MgSnS2 (space group P4mm) was studied in rev-vdW-DF2, where its formation energy per atom equals -0.80 eV/atom.
Sc2Hf5ZrN2 (space group Amm2) (-0.75% biaxial strain in the (100) plane) was studied in PET-OMat-S (machine-learned potential), where its E_strain equals 1.393 meV atom⁻¹ and its average in-plane stress (tensile positive) equals -1.642 GPa.